First-principles data

rhombohedral lanthanum aluminate in R3̄c, No. 167, Rh on the Al site / r²SCAN (remark: the spin is unsure; this charge state isn't settled) / on-site magnetic moment of Rh in the +2 charge state, integrated over the PAW sphere: 1.08 μ_B / on-site magnetic moment of Rh in the +1 charge state, integrated over the PAW sphere: 0.63 μ_B / on-site magnetic moment of Rh in the -1 charge state, integrated over the PAW sphere: 0.79 μ_B